DFT results

BeZnS2 [P-4m2], +1.5% uniaxial strain along [001] by DFT (PBEsol) => strain energy per atom 0.911 meV per atom, uniaxial stress (+ tensile, − compressive) 1.330 GPa
tetragonal Sr₃PbSe₄ [P4/mmm], biaxially strained by -0.5% in the (001) plane by r2SCAN+rVV10 => strain energy per atom 0.615 meV per atom, mean biaxial stress (tension positive) -0.662 GPa
rhombohedral BaRh₂Sn [R-3m], -0.75% uniaxial strain parallel to [0001] by PET-OMAD-S (machine-learned potential) => strain energy per atom 0.345 meV per atom, uniaxial stress (+ tensile, − compressive) -0.610 GPa
orthorhombic K₃AlP₂ [Ibam], biaxially strained by +1.6% in the (001) plane by vdW-DF-cx => strain energy per atom 2.129 meV per atom, mean biaxial stress (tension positive) 0.722 GPa
Mg2PN3 [Cmc21], +1% uniaxial strain along [001] by SCAN+rVV10 => strain energy per atom 0.436 meV per atom, uniaxial stress (+ tensile, − compressive) 1.549 GPa
delafossite silver aluminate [R-3m], biaxially strained by +0.5% in the (0001) plane by DFT (PBEsol) => strain energy per atom 0.476 meV per atom, mean biaxial stress (tension positive) 1.805 GPa
chalcopyrite cadmium silicon arsenide, biaxially strained by +2% in the (100) plane by PET-MAD-S 1.6 (machine-learned potential) => strain energy per atom 5.261 meV per atom, mean biaxial stress (tension positive) 1.724 GPa
B20 nickel monosilicide, biaxially strained by -3% in the (001) plane by MACE-MPA-0 (machine-learned potential) => strain energy per atom 16.81 meV per atom, mean biaxial stress (tension positive) -7.951 GPa
alpha-SnS [Pnma], +1.5% biaxial strain in the (001) plane by DFT (PBEsol) => strain energy per atom 1.653 meV per atom, mean biaxial stress (tension positive) 0.757 GPa
tetragonal BeGeN₂ [I-42d], (001)-plane biaxial strain: +2.4%, cell clamped out of plane by DFT (PBEsol) => strain energy per atom 13.88 meV per atom, mean biaxial stress (tension positive) 9.969 GPa
Sb3Se2 [R-3m], -2.4% biaxial strain in the (0001) plane by DFT (PBEsol) (remark: doubtful) => strain energy per atom 5.976 meV per atom
GeSiO4 [Cmmm], +1% biaxial strain in the (001) plane by PET-MAD-S 1.6 (machine-learned potential) => strain energy per atom 2.316 meV per atom, mean biaxial stress (tension positive) 4.234 GPa